Calculated properties

1. SrMg3Ga2 [No. 12]: DFT-r2SCAN Bader partial charge averaged over Sr sites 1.36 e, Bader partial charge averaged over Mg sites 1.30 e, Bader partial charge averaged over Ga sites -2.63 e
2. Fe5O7 [No. 8]: r2SCAN+U Bader partial charge averaged over Fe sites 1.81 e, Bader partial charge averaged over O sites -1.29 e
3. Pt3Cu2Ag [P-3m1]: DFT-r2SCAN Bader partial charge averaged over Pt sites -0.31 e, Bader partial charge averaged over Cu sites 0.36 e, Bader partial charge averaged over Ag sites 0.20 e
4. K2CdCr2O8·2H2O [No. 2]: DFT-r2SCAN Bader partial charge averaged over K sites 0.89 e, Bader partial charge averaged over Cd sites 1.45 e, Bader partial charge averaged over Cr sites 2.19 e, Bader partial charge averaged over O sites -1.02 e, Bader partial charge averaged over H sites 0.64 e
5. BaPd2AsP [No. 139]: DFT-r2SCAN Bader partial charge averaged over Ba sites 1.32 e, Bader partial charge averaged over Pd sites -0.25 e, Bader partial charge averaged over As sites -0.47 e, Bader partial charge averaged over P sites -0.35 e
6. Cs2Na2TiTe4 [No. 21]: r2SCAN+rVV10 Bader partial charge averaged over Cs sites 0.80 e, Bader partial charge averaged over Na sites 0.82 e, Bader partial charge averaged over Ti sites 1.49 e, Bader partial charge averaged over Te sites -1.18 e
7. Mg5Au4Zn2 [No. 12]: DFT-r2SCAN Bader partial charge averaged over Mg sites 1.56 e, Bader partial charge averaged over Au sites -1.87 e, Bader partial charge averaged over Zn sites -0.16 e
8. La6CoIr2Pt [No. 146]: DFT-r2SCAN Bader partial charge averaged over La sites 1.18 e, Bader partial charge averaged over Co sites -1.48 e, Bader partial charge averaged over Ir sites -1.95 e, Bader partial charge averaged over Pt sites -1.72 e
9. Fe19Si12O48 [P-1]: r2SCAN+U Bader partial charge averaged over Fe sites 1.76 e, Bader partial charge averaged over Si sites 3.30 e, Bader partial charge averaged over O sites -1.52 e
10. NiSnTaO6 [No. 102]: r2SCAN+U Bader partial charge averaged over Ni sites 1.53 e, Bader partial charge averaged over Sn sites 2.62 e, Bader partial charge averaged over Ta sites 3.05 e, Bader partial charge averaged over O sites -1.20 e
11. RbGe (rubidium monogermanide) [No. 218]: DFT-r2SCAN Bader partial charge averaged over Rb sites 0.73 e, Bader partial charge averaged over Ge sites -0.73 e
12. Mg8GaSn2 [C2/m]: DFT-r2SCAN Bader partial charge averaged over Mg sites 1.27 e, Bader partial charge averaged over Ga sites -3.73 e, Bader partial charge averaged over Sn sites -3.19 e